[r2SCAN meta-GGA] Pt3AcLi2 (space group P6/mmm, hexagonal): magnetization M = 0.00 μ_B/atom
[r2SCAN+rVV10] gallium sesquitelluride (Ga2Te3) (space group Cc, monoclinic): K_0 = 31 GPa
[r2SCAN+rVV10] Cs5Y4O8 (space group R-3m): K_0 = 16 GPa
[r2SCAN meta-GGA] Pd5Mg4Sb4 (space group P-43m, cubic), (110) facet: H2 adsorption energy ΔE_ads in the molecular state from r2SCAN = -0.06 eV
[HSE06 hybrid DFT] Zn8MgGeF20 (space group C2/m, monoclinic): magnetization M = 0.00 μ_B/atom
[r2SCAN meta-GGA] Ba23ZnSb8B8O24 (space group P3m1, trigonal), (0001) facet (remark: may be polar): specific surface energy = 0.61 J/m^2
[r2SCAN+rVV10] Sc4ZrN5 (space group Immm): particle elongation (Gibbs–Wulff construction) = 1, ECS flatness = 1, surface area fraction of the dominant form on the equilibrium crystal shape = 67 %, average surface energy of the equilibrium crystal shape = 1.67 J/m^2, energy of formation for a particle 5 nanometres in size = -2.069 eV per atom, Wulff shape sphericity Ψ = 0.81
[r2SCAN+rVV10] orthorhombic SiSe2 (space group Ibam): magnetization M = 0.00 μ_B/atom
[r2SCAN meta-GGA] Ti8Hf4Pd3AgS24 (space group P-31m, trigonal): mean atomic volume = 19.5 Å³/atom
[r2SCAN meta-GGA] InPS4 (space group I-4): theoretical density = 3.04 g cm⁻³, decomposition energy ΔE_d (compound minus competing phases) = -7 meV/atom, cohesive energy = 3.43 eV per atom [experiment: density = 3.177 g/cm³ (tetragonal, calculated from X-ray cell)]
[HSE06 hybrid DFT] Mo2Nb3KO14 (space group R-3m, rhombohedral): mean atomic volume = 16.2 Å³/atom
[r2SCAN+rVV10] ordered Cs0.25Na0.25Li1.5Si2O5 (space group Pm, monoclinic): magnetization M = 0.00 μ_B/atom
[HSE06 hybrid DFT] Zr12MgCaO26 (space group R-3, rhombohedral): computed energy gap = 5.39 eV
[rev-vdW-DF2] Th2Cs2As3 (space group P-6m2, hexagonal): magnetization M = 0.00 μ_B/atom
[r2SCAN meta-GGA] Ni5Si3 (space group P-1, triclinic): magnetization M = 0.00 μ_B/atom
[HSE06+D3] Y2Te2Se (space group R-3m, rhombohedral): computed energy gap = 1.04 eV
[r2SCAN+rVV10] CsNaZnGeP4 (space group I-4): mean atomic volume = 25.9 Å³/atom
[r2SCAN+rVV10] ordered Cd0.5Zn0.5Te (space group Pna21, orthorhombic), (010) facet: specific surface energy = 0.36 J/m^2
[HSE06 hybrid DFT] RuC53 (space group F-43m, cubic): computed electronic band gap E_g with SOC included = 3.79 eV, theoretical density = 3.91 g cm⁻³, decomposition energy ΔE_d (compound minus competing phases) = 235 meV/atom
[r2SCAN+rVV10] Ta3CdMgTl3O14 (space group R-3m, rhombohedral): modulus of rigidity = 67 GPa, Young's modulus = 175 GPa
[r2SCAN meta-GGA] Ho2ScHfRe6Os2 (space group P3m1), (0001) surface: specific surface energy = 2.53 J/m^2
[r2SCAN+rVV10] Ba2PdHfO6 (space group Fm-3m): modulus of rigidity = 107 GPa, Young's modulus = 266 GPa
[r2SCAN+rVV10] Mg2Sc2NaB6 (space group P-6m2, hexagonal): modulus of rigidity = 56 GPa, Young's modulus = 140 GPa
[r2SCAN meta-GGA] Pd2Y3 (space group P4/mbm, tetragonal), (210) facet: specific surface energy = 1.12 J/m^2